First-principles data

With DFT (r2SCAN), we obtain for B<sub>4</sub>InTi<sub>3</sub> (space group P-6m2, hexagonal) (substrate: Al(111)) a misfit strain for the best simple lattice match to Al(111) of 7.7 %, a misfit strain for the best symmetry-preserving match to Al(111) of 6.6 %, an in-plane strain for the best simple symmetry-conserving match to the aluminum (111) substrate of 7.7 % and a MCIA on the aluminum (111) substrate for mismatch up to 2% of 131 Å². With r2SCAN+rVV10, we obtain for R-3m MgAl2Se4(0001) on R-3m YOF(0001) a work per unit area to separate the interface into two free surfaces of 0.365 J/m2, a minimum interfacial distance of 3.30 Å and an interfacial dipole of -0.265 eV. With HSE06 + SOC, we obtain for In0.375Ga0.625As0.8125Sb0.1875/Al0.0625Ga0.9375As0.125Sb0.875 on InP(001) a conduction band step from In<sub>0.375</sub>Ga<sub>0.625</sub>As<sub>0.8125</sub>Sb<sub>0.1875</sub> to Al<sub>0.0625</sub>Ga<sub>0.9375</sub>As<sub>0.125</sub>Sb<sub>0.875</sub> of 0.732 eV, a valence band step from Al<sub>0.0625</sub>Ga<sub>0.9375</sub>As<sub>0.125</sub>Sb<sub>0.875</sub> to In<sub>0.375</sub>Ga<sub>0.625</sub>As<sub>0.8125</sub>Sb<sub>0.1875</sub> of -0.494 eV, a calculated bandgap of In<sub>0.375</sub>Ga<sub>0.625</sub>As<sub>0.8125</sub>Sb<sub>0.1875</sub> of 0.505 eV and a calculated bandgap of Al<sub>0.0625</sub>Ga<sub>0.9375</sub>As<sub>0.125</sub>Sb<sub>0.875</sub> of 0.743 eV. With r2SCAN+rVV10 with HSE06 band edges, we obtain for Pnma YScO<sub>3</sub> (001) with an Immm CsS (011) overlayer a valence band step from YScO<sub>3</sub> to CsS of 1.01 eV and a conduction band step from YScO<sub>3</sub> to CsS of -2.59 eV. Calculations on Pm-3m YZn (110)/F-43m BeS (110) with r2SCAN+rVV10 yield a minimum interfacial distance of 2.70 Å and an interfacial dipole of -0.454 eV. With r2SCAN+rVV10, we obtain for Fm-3m Pt (111)/P6/mmm SrPd<sub>5</sub> (0001) a work per unit area to separate the interface into two free surfaces of 3.53 J/m2, a minimum interfacial distance of 2.72 Å and a work function difference (Pt minus SrPd<sub>5</sub>) of 0.626 eV. Calculations on Fm-3m Pt (111) on a Pnma BiF<sub>3</sub> (100) substrate with r2SCAN+rVV10 with HSE06 band edges (remark: this method failed a lab check: a barrier's change between two metals on one substrate) yield a Schottky barrier height for holes of 3.27 eV. With r2SCAN+rVV10, we obtain for Pnma SrZrO3(001) on F-43m GaAs(110) a work per unit area to separate the interface into two free surfaces of 1.25 J/m2, a minimum interfacial distance of 1.92 Å and an interfacial dipole of -1.36 eV.